{"compound": "bare Pt(111) surface", "system": "surface Pt atom (bonded to H and 9 Pt; level with the adsorbate-free surface's top heavy atom; one of 5 alike) beside reacted AsH3 (split into As (on Pt) and 3 × H (on Pt)), coverage 0.94 per nm²", "method": "r²SCAN+rVV10", "remark": "other products may be lower", "Pt-H bond distance [angstrom]": 1.85, "smallest bonded Pt–Pt distance [angstrom]": 2.72, "longest Pt–Pt bond length [angstrom]": 2.84}